When gaseous SnCl3(OiPr) (name: trichloro(isopropoxo)tin) is calculated with binary-encounter-Bethe (BEB) theory on Hartree-Fock orbitals with an ωB97M-V threshold (remark: not checked against measurements), the electron-impact ionization rate constant (Maxwellian EEDF, T_e = 2 eV) is 2.3e-16 m³/s, the electron-impact ionization rate constant (Maxwellian EEDF, T_e = 3 eV) is 2.6e-15 m³/s, the electron-impact ionization rate constant (Maxwellian EEDF, T_e = 5 eV) is 2.1e-14 m³/s and the electron-impact ionization rate constant (Maxwellian EEDF, T_e = 10 eV) is 1.3e-13 m³/s.
We ran scalar-relativistic LDA on an isolated pair of neutral N and K atoms (lowest electronic state found, classical scattering by the repulsive part of the potential, by centre-of-mass energy) (remark: not checked against measurements) and found that its diffusion cross-section Q⁽¹⁾ at E = 100 eV is 2.00 Å², its diffusion cross-section Q⁽¹⁾ at E = 300 eV is 1.16 Å², its diffusion cross-section Q⁽¹⁾ at E = 1000 eV is 0.496 Å² and its diffusion cross-section Q⁽¹⁾ at E = 3000 eV is 0.195 Å².
When Cr replacing In (Cr_In) in bixbyite In2O3 [Ia-3] (C2-symmetric In site, charge +1, 2 unpaired electrons) is calculated with HSE, the Cr self-force constant along the softest principal axis is 17.8 eV/Å², the intermediate principal value of the onsite force-constant tensor Φ_ii of the chromium atom is 21.3 eV/Å² and the on-site spring constant k_max of chromium in the direction of greatest stiffness is 24.3 eV/Å².
When a C atom (bonded to 2 O and C) of intact adsorbed EtCOOH on clean (0001) face of Al2O3 in the alpha phase (areal coverage of 0.73 per square nanometer) is calculated with r2SCAN+rVV10 (remark: at best metastable, as a reacted form is lower), the minimum bond distance r_min(C–O) is 1.24 Å, the largest bonded C–O distance is 1.32 Å, the carbon–carbon bond length is 1.48 Å and the z coordinate relative to the highest non-hydrogen atom of the slab without adsorbate is 3.0 Å.
We ran HSE06 on r2SCAN geometries on an O atom (neighbours Ga at 1.85 Å (which has 5 O), In at 2.09 Å (6 O), In at 2.11 Å (5 O); 2.78 Å from the defect) at an O vacancy holding two H (charge 0; as two H on metals; the missing O was bonded to 2 In and 2 Zn; nearest metals Zn at 1.8 Å, Zn at 2.0 Å, In at 2.2 Å, Ga at 3.4 Å and Ga at 3.5 Å) in InGaZnO4 (amorphous, quench rate = 270 K/ps) (remark: such values missed their lab check; a learned potential made the glass; includes a lasting rearrangement of the glass) and found that its oxygen-17 quadrupolar coupling C_Q is 6.20 MHz and its η (EFG) is 0.21.
When the reaction H(g) + Cl* → HCl(g) (abstraction by a radical) at a surface Si atom on Si(001)-(2×1)-Cl surface with the in-plane lattice strained −3.0% from its unstrained value (2.22 nm² simulation cell) is calculated with r2SCAN+rVV10 (remark: this method missed its lab check on barriers), the ΔE‡ (from the adsorbed state) is 0.23 eV, the transition-state energy relative to the separated reactants is 0.18 eV, the reverse activation energy from the adsorbed products is 0.77 eV and the max(E_j − E_i) over all states i and later states j of the reaction path, including the desorbed state is 0.23 eV.
We ran PBE0-D3(BJ)//ωB97X-D3(BJ) on the gas-phase reaction C6H5NH2 + Si(CH3)(OSiH3)3 → CH4 + Si(OSiH3)3(NHC6H5) (second reactant: a molecular model of a methyl; surface modeled: a low-k organosilicate) (remark: not checked against measurements) and found that its reaction enthalpy ΔH_r (298 K) is -67.7 kJ mol⁻¹.
When an O atom (bonded to 4 In at 2.10 to 2.35 Å) in non-crystalline In-Zn oxide of metal composition In:Zn = 5:1 (non-defective cell, melt-quench realization 1) is calculated with r2SCAN with semicore states (remark: such values missed their lab check; a learned potential made the glass), the oxygen-17 quadrupolar coupling C_Q is -3.04 MHz.